{"formula": "Gd3InO6", "sg": "Ia-3", "xc": "derived from displacements and Berry phases for the dielectric response (r2SCAN+rVV10)", "lowest IR-active phonon frequency [cm-1]": 286}